First-principles data

## monoclinic KH2PO3Se in Cm
mBJ results
electron effective mass m*: 0.87 m_e

## orthorhombic CuRb2Po2 in Ibam, under biaxial strain of +0.5% in the (001) plane
PET-MAD-S 1.6 (machine-learned potential) results
average volume per atom: 40 Å3/atom

## hexagonal Ru3UB2 in P6/mmm
DFT (PBEsol) results
net magnetization: 0.2 μB/atom

## monoclinic C2CuN2Se2 in C2/m
r2SCAN+D3(BJ) results
distance from nitrogen to the closest atom in its first coordination shell: 1.161 angstrom
longest center-to-vertex distance in the N coordination polyhedron: 1.161 angstrom